DFT results

When ZnSc2GeN4 (space group I-42m) is calculated with DFT-r2SCAN, the effective mass of electrons is 0.31 m_e.
We ran DFT-PBEsol on Sc6O (scandium oxide) (space group P-31m) (-2.4% biaxial strain in the (0001) plane) and found that its volume is 19.5 A^3/atom.